Task: estimate the DFT (r2SCAN) result for In2Ga2AlAs5 in I-4m2.
Answer: mean electron mass 0.05 m_e

Task: estimate the hybrid DFT (HSE06) result for HfSn4S10 in C2/m.
Answer: calculated band gap 1.75 eV